DFT results

Task: estimate the BEEF-vdW result for AgPd (space group Fd$\bar{3}$m).
Answer: relative energy E$_{rel}$ vs. the CuPt-type polymorph 1.66 meV per atom